Calculated properties

With DFT-HSE06, we obtain for a vacancy of O next to a vacancy of O in monoclinic ZrO2 (space group P21/c) (charge +1, spin 1/2, on the O site with 4 Zr at a mean 2.21 Å and the O site with 3 Zr at a mean 2.09 Å, about C1 symmetry, nucleus: Zr with 6 O at 2.03 to 2.26 Å, with the most spin) (remark: hardly checked against measurements for such a metal; much of the isotropic part may be the PAW potential's error; the isotropic part is numerically unsure by about 3 MHz; the orbital term is left out, and may be large; the isotropic part lacks core polarization) a ⁹¹Zr principal hyperfine coupling constant of smallest magnitude of -53.0 MHz, an intermediate-magnitude principal value of the ⁹¹Zr hyperfine tensor of -60.5 MHz and a largest-magnitude principal value of the ⁹¹Zr hyperfine tensor of -95.4 MHz.